First-principles data

r²SCAN predicts that a neutral Ag antisite on the Rb site in Rb2ScAgF6 [Fm-3m] (30-atom cell, from the pure elements) (remark: doubtful: the cell's symmetry or starting geometry may have kept it from a lower structure) has a formation energy of 4.82 eV.
MACE-MPA-0 (machine-learned potential) predicts that Pt3Ni5 [Cmmm] has a bulk elastic modulus of 217 GPa.